Computed values

Q: What does DFT-r2SCAN give for a Va_{Rh}⁰ center (site 4 of 4) in In3Rh7 (space group P-1) (simulation box of 30 atoms)?
A: The mean radial displacement of the defect's first coordination shell (positive outward) is -0.004 Å and the largest atomic shift in the host crystal is 0.181 Å.

Q: What does MVS give for the (110) surface of Hf5Pd3 (space group P4/mmm) (4.6 Å film)?
A: The near-Fermi-level density of states (DOS, window half-width ≈ 0.2 eV) is 0.895 states/eV per atom.

Task: estimate the HSE12 result for the CuY2Mg2 (010) surface (space group Ibam) (d_slab = 13.5 Å).
Answer: theoretical energy band gap 0.0 eV

Q: What does DFT-HSE06 give for a Hf_{In} center in InTi2N (space group P6_3/mmc) (12.5% Hf-doped)?
A: The near-Fermi-level density of states (DOS, window half-width ≈ 0.4 eV) is 0.441 states/eV per atom.